Computed values

Q: What does DFT (r2SCAN) give for H_i near the SiO2/Si0.75Ge0.25(110) interface, Si0.75Ge0.25 coherently strained to Si (2.2 Å into the Si0.75Ge0.25 from interface 1, 2 Si neighbours at charge +1, 1 Si at charge -1) (remark: one site in one model; shallow levels aren't counted)?
A: The charge state with minimum formation energy at the Si0.75Ge0.25 VBM is 1 e and the stable charge state at the CBM of Si0.75Ge0.25 is -1 e.